We ran DFT (r2SCAN) on the superlattice intrinsic stacking fault on (111) in Cu3Pt in Pm-3m (with a shift of 1/3[-1-12]) (remark: this method missed its lab check) and found that its fault energy per unit area is 33.1 mJ/m².
We ran LDA on r2SCAN geometries on the (0001) I2 intrinsic stacking fault in InN in No. 186 (with 2×10²⁰ free holes per cm³) (remark: not checked against measurements) and found that its fault energy per unit area is 67.9 mJ/m².
When the extrinsic SF on (0001) in CdS in No. 186 is calculated with PBEsol on r2SCAN geometries (remark: not checked against measurements), the fault energy per unit area is 11.1 mJ/m².
We ran HSE06 on r2SCAN geometries on the I1 stacking fault on (0001) in AlN in P63mc (remark: not checked against measurements) and found that its fault energy per unit area is 116 mJ/m².
When the (0001) I2 intrinsic stacking fault in ZnS in No. 186 is calculated with r2SCAN with an RPA correction, the fault energy per unit area is -7.6 mJ/m².
When the coherent twin interface on the (111) plane in CdTe in No. 216 (a rotation twin, with 10×10²⁰ free electrons per cm³) is calculated with HSE06 on r2SCAN geometries (remark: not checked against measurements; the cell has little or no gap), the fault energy per unit area is 10.6 mJ/m².
When the T2 (I3) stacking fault on (0001) in GaN in No. 186 is calculated with DFT (r2SCAN) (remark: not checked against measurements), the fault energy per unit area is 50.0 mJ/m² and the unrelaxed fault energy is 50.6 mJ/m².
When the I1 stacking fault on (0001) in Ti in P63/mmc (under 2% tensile biaxial strain in the plane) is calculated with DFT (r2SCAN) (remark: not checked against measurements), the fault energy per unit area is 199 mJ/m².